| crystal | space group | system | method | result |
|---|---|---|---|---|
| ordered In<sub>2</sub>BiSe<sub>0.25</sub>S<sub>0.75</sub> | C222, No. 21 | - | HSE06 | formation energy -0.22 eV/atom |
| ordered In<sub>0.625</sub>Ga<sub>0.375</sub>Te<sub>0.25</sub>Se<sub>0.75</sub> | P3m1, No. 156 | - | r²SCAN+D3(BJ) | lattice constant a 3.998 Å; lattice constant c 33.61 Å |
| Ta<sub>3</sub>Mo<sub>2</sub>Fe | P4/mmm, No. 123 | (110) surface, 4.5 Å slab | HSE06 | density of states within about 0.2 eV of the Fermi level 0.676 states/eV per atom; spin polarisation near the Fermi level -26.42 %; largest spin moment on one atom 2.661 μB |
| La<sub>2</sub>CoGe<sub>2</sub> | C2/m, No. 12 | neutral Co on the Ge site (9-fold site), 30 atoms/cell | r²SCAN+rVV10 | density of states within about 0.4 eV of the Fermi level 0.664 states/eV per atom; spin polarisation near the Fermi level -30.34 %; net spin moment of the cell 5.731 μB; largest spin moment on one atom 1.573 μB |